At the r²SCAN level, Fe2TaGe (space group Fm-3m) shows a lowest optical phonon at the zone centre (negative if imaginary) of 186.0 cm⁻¹.